Task: estimate the r2SCAN meta-GGA result for the (11-20) surface of Gd2CCl in R-3m (7.3 Å film).
Answer: surface energy 1.12 J/m2

Task: estimate the DFT (PBEsol) result for the (110) Hf3 Ir2 Mn1 surface in P4/mmm (9.2 Å thick film).
Answer: surface energy 2.05 J/m2

Task: estimate the MACE-MPA-0+D3(BJ) (machine-learned potential) result for the (10-10) Ga1 O3 Si1 surface in P-31m (8.1 Å thick film).
Answer: surface energy 1.29 J/m2

Q: What does DFT (PBEsol) give for the (11-20) Al1 Sb1 Te1 Zn1 surface in R3m (8.7 Å thick film)?
A: The surface energy is 0.47 J/m2.